Computed values

r²SCAN run on 4H-SiC, Ga–C complex (Ga_Si–C_i), 4H polytype, charge 0, Cs symmetry, local vibrational mode: the only one, mainly a stretch of C-C finished: fractional contribution of the defect's carbon atom to the kinetic energy of the mode = 0.50, proportion of the vibrational mode's kinetic energy localised on one carbon atom 1.28 Å from the defect's carbon = 0.49, vibration angle of the defect's C atom with respect to the c-axis = 86 °
r²SCAN run on diamond-cubic Ge, S–S complex (S_Ge–S_Ge), at the measured lattice, charge +2, D3d symmetry, local vibrational mode: the 2nd highest of 2, 2-fold degenerate finished: fraction of the mode's kinetic energy on a Ge atom 2.38 Å from the defect's S atom (5th largest fraction among 6 such atoms) = 0.04, fraction of the mode's kinetic energy on a Ge atom 2.38 Å from the defect's S atom (6th largest fraction among 6 such atoms) = 0.04
r²SCAN run on wurtzite GaN, B–S complex (B_Ga–S_N), charge +1, Cs symmetry, local vibrational mode: the 3rd highest of 8 (remark: may lie within the host's longitudinal optical band) finished: fractional contribution of the defect's boron atom to the kinetic energy of the mode = 0.26, kinetic energy distribution (KED) fraction for the more strongly contributing of 2 N atoms located 1.59 Å from the defect B = 0.12, fraction of the mode's kinetic energy on an N atom 1.59 Å from the defect's B (smaller fraction of 2 such atoms) = 0.12, modal KE fraction (N neighbour, 1.60 Å from defect B) = 0.10, vibration angle of the defect's B atom with respect to the c-axis = 68 °
r²SCAN run on zinc-blende AlAs, vacancy–H complex (V_As–H_i), charge -1, Cs symmetry, local vibrational mode: the 3rd highest of 5, a bend or wag of H across its bonds to Al and Al finished: fractional contribution of the defect's hydrogen atom to the kinetic energy of the mode = 0.87, modal KE fraction (Al neighbour, 1.64 Å from defect H) = 0.06, modal KE fraction (Al neighbour, 1.87 Å from defect H) = 0.03, angle between ⟨100⟩ and the displacement of the defect H atom = 20 °
r²SCAN run on CuAu-I ordered InGaAs2, Be–Si complex (Be_Ga–Si_In), In and Ga in alternate (001) planes (the real alloy is mostly random), charge 0, C1 symmetry, local vibrational mode: the 3rd highest of 6, shared by the defect's Be and Si finished: fractional contribution of the defect's beryllium atom to the kinetic energy of the mode = 0.74, fractional contribution of the defect's silicon atom to the kinetic energy of the mode = 0.18, modal KE fraction (As neighbour, 2.36 Å from defect Be) = 0.02, vibration angle of the defect's Be atom with respect to the c-axis = 45 °
r²SCAN run on HfO2 (Pca21), C on O's site next to C on O's site, charge +4, at a 4-fold site of O, C1 symmetry, local vibrational mode: the 4th highest of 4 (remark: may lie within the host's longitudinal optical band) finished: modal KE fraction on the other defect C = 0.47, kinetic energy distribution (KED) fraction for the more strongly contributing of 2 O atoms located 1.37 Å from the defect C = 0.15, fraction of the mode's kinetic energy on an O atom 1.37 Å from the defect's C (smaller fraction of 2 such atoms) = 0.11, fraction of the mode's kinetic energy on one of the two C atoms of the defect = 0.10
r²SCAN run on tetragonal HfSiO4 (I41/amd, #141), Si–Si complex (Si_Hf–Si_Hf), charge +2, C1 symmetry, local vibrational mode: the 3rd highest of 4 found about its light atoms, in a phonon gap (remark: further local modes may be missing) finished: modal KE fraction on the other defect Si = 0.16, kinetic energy distribution (KED) fraction for the more strongly contributing of 2 O atoms located 1.68 Å from the defect Si = 0.12, modal KE fraction (O neighbour, 1.60 Å from defect Si) = 0.09, modal KE fraction (nearby Si, higher value of 2) = 0.08, fraction of the mode's kinetic energy on one of the two Si atoms of the defect = 0.06, fraction of the mode's kinetic energy on an O atom 1.68 Å from the defect's Si (smaller fraction of 2 such atoms) = 0.05
r²SCAN run on zinc-blende GaAs (F-43m), Be on Ga's site next to N on As's site, charge -1, C3v symmetry, local vibrational mode: the 2nd highest of 4, shared by the defect's N and Be, 2-fold degenerate finished: fractional contribution of the defect's nitrogen atom to the kinetic energy of the mode = 0.75, fractional contribution of the defect's beryllium atom to the kinetic energy of the mode = 0.22
r²SCAN run on molybdenite (MoS2) (P63/mmc, #194), C–Se complex (C_S–Se_S), 2H polytype, at the measured lattice, charge 0, C3v symmetry, local vibrational mode: the highest of 3, 2-fold degenerate finished: fractional contribution of the defect's carbon atom to the kinetic energy of the mode = 0.93, fraction of the mode's kinetic energy on a Mo atom 2.01 Å from the defect's C atom (larger fraction of 2 such atoms) = 0.02, lesser of the fractional contributions to the mode kinetic energy from the 2 Mo neighbours 2.01 Å away from the C of the defect = 0.02, fractional contribution to the mode kinetic energy from a Mo neighbour 2.02 Å away from the C of the defect = 0.02
r²SCAN run on α-Al2O3, Hf–O complex (Hf_Al–O_i), charge -1, C1 symmetry, local vibrational mode: the 3rd highest of 3 (remark: less sure, as it changed much in a smaller cell; may lie within the host's longitudinal optical band) finished: fractional contribution of the defect's oxygen atom to the kinetic energy of the mode = 0.19, squared amplitude of the normalized mass-weighted eigenvector on an O atom close to the defect = 0.11, squared amplitude of the normalized mass-weighted eigenvector on one O atom at a distance of 2.14 Å from the defect O = 0.09, squared amplitude of the normalized mass-weighted eigenvector on one O atom at a distance of 2.20 Å from the defect O = 0.04
r²SCAN run on HfZrO4 (Pc, #7), N–Ti complex (N_O–Ti_Hf), polar orthorhombic phase, Hf and Zr in alternate (001) planes, charge +1, at a 3-fold site of O, C1 symmetry, local vibrational mode: the only one, mainly a stretch of O-N (remark: may lie within the host's longitudinal optical band) finished: fractional contribution of the defect's nitrogen atom to the kinetic energy of the mode = 0.52, modal KE fraction (O neighbour, 1.50 Å from defect N) = 0.35
r²SCAN run on monoclinic Ga2O3, N–Ti complex (N_O–Ti_Ga), charge 0, at a 3-fold site of O and a 6-fold site of Ga, Cs symmetry, local vibrational mode: the only one, mainly a stretch of Ti-N finished: fractional contribution of the defect's nitrogen atom to the kinetic energy of the mode = 0.81, fractional contribution to the mode kinetic energy from a Ti neighbour 1.79 Å away from the N of the defect = 0.09
r²SCAN run on hexagonal La2O3, Si–H complex (Si_La–H_i), charge +2, C1 but nearly Cs symmetry, local vibrational mode: the 3rd highest of 7 (remark: may depend on the cell's size and k-points) finished: fractional contribution of the defect's silicon atom to the kinetic energy of the mode = 0.45, kinetic energy distribution (KED) fraction for the more strongly contributing of 2 O atoms located 1.65 Å from the defect Si = 0.28, fraction of the mode's kinetic energy on an O atom 1.65 Å from the defect's Si (smaller fraction of 2 such atoms) = 0.18, fractional contribution of the defect's hydrogen atom to the kinetic energy of the mode = 0.05, vibration angle of the defect's Si atom with respect to the c-axis = 89 °
r²SCAN run on bixbyite In2O3, Si–O complex (Si_In–O_i), charge +2, C1 symmetry, local vibrational mode: the highest of 5, mainly a stretch of O-O finished: fractional contribution of the defect's oxygen atom to the kinetic energy of the mode = 0.52, squared amplitude of the normalized mass-weighted eigenvector on one O atom at a distance of 1.37 Å from the defect O = 0.45, angle between ⟨111⟩ and the displacement of the defect O atom = 17 °
r²SCAN run on zinc-blende InP, Mg–Si complex (Mg_In–Si_In), charge 0, Cs symmetry, local vibrational mode: the 11th highest of 12 found about its light atoms, in a phonon gap (remark: further local modes may be missing) finished: lesser of the fractional contributions to the mode kinetic energy from the 2 P neighbours 2.32 Å away from the Si of the defect = 0.03, angle between ⟨110⟩ and the displacement of the defect Mg atom = 8 °
r²SCAN run on 2H-WS2, Cl–H complex (Cl_S–H_i), 2H polytype, at the measured lattice, charge 0, Cs symmetry, local vibrational mode: the 3rd highest of 6, a bend or wag of H across its bonds to W and Cl finished: fractional contribution of the defect's hydrogen atom to the kinetic energy of the mode = 0.91, fractional contribution to the mode kinetic energy from a W neighbour 1.62 Å away from the H of the defect = 0.04, vibration angle of the defect's H atom with respect to the c-axis = 88 °
r²SCAN run on cubic BAs (F-43m, #216), Si–H complex (Si_As–H_i), charge 0, Cs symmetry, local vibrational mode: the 6th highest of 9, a bend or wag of H across its bonds to B and Si, in a phonon gap finished: fractional contribution of the defect's hydrogen atom to the kinetic energy of the mode = 0.75, squared amplitude of the normalized mass-weighted eigenvector on an As atom close to the defect = 0.06, fraction of the mode's kinetic energy on a B atom 1.98 Å from the defect's Si atom (larger fraction of 2 such atoms) = 0.03, fractional contribution of the defect's silicon atom to the kinetic energy of the mode = 0.02, lesser of the fractional contributions to the mode kinetic energy from the 2 B neighbours 1.98 Å away from the Si of the defect = 0.02, angle between ⟨110⟩ and the displacement of the defect H atom = 1 °
r²SCAN run on sphalerite ZnSe, Al–H complex (Al_Zn–H_i), charge 0, C3v symmetry, local vibrational mode: the 2nd highest of 3, a bend or wag of H across its bond to Al, 2-fold degenerate finished: fractional contribution of the defect's hydrogen atom to the kinetic energy of the mode = 0.99
r²SCAN run on zinc-blende CdTe (F-43m), P on Te's site, charge -1, Td symmetry, local vibrational mode: the only one, 3-fold degenerate finished: fractional contribution of the defect's phosphorus atom to the kinetic energy of the mode = 0.88, mode KE fraction on one Cd at 2.51 Å from defect P (max. of 4 values) = 0.03, mode KE fraction on one Cd at 2.51 Å from defect P (2nd highest of 4 values) = 0.03, 3rd highest kinetic energy distribution (KED) fraction among the 4 cadmium atoms 2.51 Å from the defect's phosphorus = 0.03, fraction of the mode's kinetic energy on a Cd atom 2.51 Å from the defect's P atom (4th largest fraction among 4 such atoms) = 0.03
r²SCAN run on cubic Y2O3, N–Si complex (N_O–Si_Y), charge +1, C1 symmetry, local vibrational mode: the 5th highest of 5, mostly of atoms other than the defect's Si and N (remark: may lie within the host's longitudinal optical band) finished: modal KE fraction (O neighbour, 3.05 Å from defect N) = 0.58, squared amplitude of the normalized mass-weighted eigenvector on an O atom close to the defect = 0.07